First-principles data

formula  symmetry  system  functional  remark  mean density of states in a window of roughly ±0.4 eV centred on E_F [states/eV per atom]
Y4Ni3Bi8  P-4m2  neutral Bi-on-Ni antisite defect (site 3 of 3), 30 atoms per supercell  DFT (LDA)  doubtful  0.516